DFT results

DFT-r2SCAN predicts that an O atom (of a hydroxyl; neighbours Zn at 1.97 Å (which has 4 O), Zn at 1.97 Å (4 O), Zn at 2.10 Å (4 O); H at 0.986 Å; 0.99 Å from the defect) at interstitial H (charge +1; as a hydroxyl; nearest metals Zn at 2.4 Å, Zn at 2.5 Å, Zn at 2.6 Å, Ga at 2.9 Å and Zn at 3.2 Å) in amorphous In-Ga-Zn oxide (In:Ga:Zn = 2:1:3) (remark: not checked against measurements; a learned potential made the glass; includes a lasting rearrangement of the glass; without the cell's charged background, about 0.2 eV higher per unit of positive charge; with the core hole its sign may differ) has an initial-state contribution to the O 1s binding energy shift from the average over O atoms in the defect-free film of 1.22 eV and an initial-state O 1s core-level binding energy shift relative to the same atom in the defect-free structure of 1.18 eV.
DFT-r2SCAN gives an O atom (bonded to 4 In; 3.00 Å from the defect) at an O vacancy (charge +2; the missing O was bonded to 4 In; nearest metals In at 2.2 Å, In at 2.4 Å, In at 2.5 Å, In at 2.8 Å and Zn at 3.3 Å) in amorphous indium gallium zinc oxide with an atomic ratio of In:Ga:Zn = 3:1:1 (remark: not checked against measurements; a learned potential made the glass; includes a lasting rearrangement of the glass; without the cell's charged background, about 0.2 eV higher per unit of positive charge; with the core hole its sign may differ) an initial-state contribution to the O 1s binding energy shift from the average over O atoms in the defect-free film of -0.04 eV and an initial-state O 1s core-level binding energy shift relative to the same atom in the defect-free structure of -0.07 eV.
DFT-r2SCAN gives an O atom (bonded to 4 Ga; 2.93 Å from the defect) at interstitial H (charge +1; as a hydroxyl; nearest metals Ga at 2.5 Å, Ga at 2.5 Å, Ga at 2.6 Å, Ga at 2.8 Å and Ga at 2.8 Å) in amorphous Ga2O3 (remark: not checked against measurements; a learned potential made the glass; without the cell's charged background, about 0.2 eV higher per unit of positive charge; with the core hole its sign may differ) an initial-state contribution to the O 1s binding energy shift from the average over O atoms in the defect-free film of -0.23 eV and an initial-state O 1s core-level binding energy shift relative to the same atom in the defect-free structure of -0.03 eV.
DFT-r2SCAN predicts that an O atom (bonded to 1 In, 1 Ga and 1 Zn; 3.01 Å from the defect) at an O vacancy with one H 3.1 Å away (charge -1; as H on metal; the missing O was bonded to 2 Ga and 1 Zn; the metals nearest to the vacant site are In at 1.8 Å, Zn at 2.1 Å, Ga at 2.7 Å, In at 3.0 Å and Ga at 3.1 Å) in amorphous indium gallium zinc oxide with an atomic ratio of In:Ga:Zn = 1:1:2 (remark: not checked against measurements; a learned potential made the glass; it may ionize in a larger cell; metals trap two of the electrons, and in HSE06 such forms are almost never as stable as charge +1; without the cell's charged background, about 0.2 eV higher per unit of positive charge; with the core hole its sign may differ) has an initial-state contribution to the O 1s binding energy shift from the average over O atoms in the defect-free film of -0.48 eV and an initial-state O 1s core-level binding energy shift relative to the same atom in the defect-free structure of -0.18 eV.